First-principles data

1. chalcopyrite CdSnAs2 [I-42d]: r2SCAN with spin–orbit coupling (remark: The undoped crystal's own electrons and holes change the coefficient by 10 μV/K or more up to 10¹⁹ per cm³ at 300 K, up to 10¹⁹ at 600 K and up to 10²⁰ at 900 K, and the second set's often at heavier doping and lower temperature too. Those values, of which some even have their sign reversed, hang on the gap, and on giving electrons and holes the same relaxation time. r2SCAN usually makes a gap too narrow. HSE06 gives these bands a gap of 0.25 eV) thermoelectric power of the undoped crystal at 300 K with density-of-states scattering -63 μV/K, thermoelectric power of the undoped crystal at 600 K with density-of-states scattering -41 μV/K, thermoelectric power of the undoped crystal at 900 K with density-of-states scattering -31 μV/K
2. Bi₄MgO₈ [P1̄]: r2SCAN with spin–orbit coupling (remark: The undoped crystal's own electrons and holes change the coefficient by 10 μV/K or more up to 10¹⁹ per cm³ at 900 K, and the second set's often at heavier doping and lower temperature too. Those values hang on the gap, and on giving electrons and holes the same relaxation time. r2SCAN usually makes a gap too narrow. HSE06 gives these bands a gap of 1.68 eV) thermoelectric power of the undoped crystal at 600 K with density-of-states scattering -780 μV/K, thermoelectric power of the undoped crystal at 900 K with density-of-states scattering -542 μV/K